DFT results

CrAu3 (Pm-3m), (1 1 1) facet, slab thickness = 4.7 Å; GGA-PBEsol (remark: doubtful); electronic density of states near the Fermi level (within about 0.2 eV): 0.631 states/eV per atom
rock-salt zirconium nitride, (1 1 0) facet, slab thickness = 9.8 Å; GGA-PBEsol; electronic density of states near the Fermi level (within about 0.2 eV): 0.361 states/eV per atom
NiCu (C2/m); GGA-PBE; electronic density of states near the Fermi level (within about 0.2 eV): 1.079 states/eV per atom; ⟨v_F⟩: 2.367 10⁵ m/s; DOS spin polarization near E_F: -39.88 %; maximum site-projected spin moment: 0.195 μB
Co2ZrSi2 (I4/mmm); GGA-PBE; electronic density of states near the Fermi level (within about 0.2 eV): 0.504 states/eV per atom
ZrSi2-type hafnium disilicide, (1 1 0) facet, slab thickness = 3.6 Å; r²SCAN (remark: doubtful); electronic density of states near the Fermi level (within about 0.2 eV): 0.570 states/eV per atom
ordered Ba0.8Sr0.2 (I4/m), (1 0 0) facet, slab thickness = 10.8 Å; GGA-PBE; electronic density of states near the Fermi level (within about 0.2 eV): 0.861 states/eV per atom
PdNiSi4 (R-3m); rev-vdW-DF2; electronic density of states near the Fermi level (within about 0.2 eV): 0.333 states/eV per atom
Ti3AgS3 (P63/mmc), (0001) facet, slab thickness = 11.2 Å; DFT-LDA; electronic density of states near the Fermi level (within about 0.2 eV): 1.008 states/eV per atom
sulfur (S) (Pm-3m), (11-20) facet, slab thickness = 12.5 Å; GGA-PBEsol; electronic density of states near the Fermi level (within about 0.2 eV): 0.469 states/eV per atom
Ta2NbN3 (P-62m), (10-10) surface, 4.5 Å film; GGA-PBEsol; electronic density of states near the Fermi level (within about 0.2 eV): 0.969 states/eV per atom
ordered Hf0.5Zr0.5N (Pmmn), (0 0 1) facet, slab thickness = 5.5 Å; GGA-PBE; electronic density of states near the Fermi level (within about 0.2 eV): 0.396 states/eV per atom
B27 titanium monosilicide, (1 0 0) facet, slab thickness = 9.7 Å; WC; electronic density of states near the Fermi level (within about 0.2 eV): 0.528 states/eV per atom
FeCoNi (I4mm); GGA-PBEsol; electronic density of states near the Fermi level (within about 0.2 eV): 1.133 states/eV per atom; ⟨v_F⟩: 2.626 10⁵ m/s; DOS spin polarization near E_F: -66.41 %; maximum site-projected spin moment: 2.494 μB
TiVO4 (P-421m), (100) surface, 6.9 Å film; GGA-PBE (remark: doubtful); electronic density of states near the Fermi level (within about 0.2 eV): 0.275 states/eV per atom; DOS spin polarization near E_F: 85.23 %
ZrWGe2Si2 (Amm2); GGA-PBE; electronic density of states near the Fermi level (within about 0.2 eV): 0.362 states/eV per atom
chromium dioxide (CrO2), (001)-oriented slab, ~7 Å thick; GGA-PBEsol; electronic density of states near the Fermi level (within about 0.2 eV): 0.167 states/eV per atom; DOS spin polarization near E_F: 82.99 %; maximum site-projected spin moment: 2.609 μB
Hf3Ge2 (P4/mbm), (1 0 0) facet, slab thickness = 7.1 Å; GGA-PBE; electronic density of states near the Fermi level (within about 0.2 eV): 1.052 states/eV per atom
TaSiC2 (P3m1), (11-20) facet, slab thickness = 4.8 Å; DFT-LDA; electronic density of states near the Fermi level (within about 0.2 eV): 0.314 states/eV per atom
LaGa2 (P6/mmm); GGA-PBEsol; electronic density of states near the Fermi level (within about 0.2 eV): 0.555 states/eV per atom; ⟨v_F⟩: 4.565 10⁵ m/s
Nb2C (P-3m1), (11-20) surface, 6.2 Å film; GGA-PBEsol; electronic density of states near the Fermi level (within about 0.2 eV): 0.854 states/eV per atom
tungsten (W), (111)-oriented slab, thickness ≈ 7 Å, Ag substituted for the outermost W; GGA-PBEsol; electronic density of states near the Fermi level (within about 0.2 eV): 0.942 states/eV per atom
manganese bismuth (MnBi) (P63/mmc), (10-10) facet, slab thickness = 7.3 Å; GGA-PBEsol; electronic density of states near the Fermi level (within about 0.2 eV): 0.539 states/eV per atom; maximum site-projected spin moment: 3.414 μB
PdNiGe (P4/nmm), (0 0 1) facet, slab thickness = 6.2 Å; GGA-PBEsol (remark: doubtful); electronic density of states near the Fermi level (within about 0.2 eV): 0.066 states/eV per atom
Rh3Si2 (P-3m1), (0001) surface, 20.2 Å film; optB88-vdW; electronic density of states near the Fermi level (within about 0.2 eV): 0.404 states/eV per atom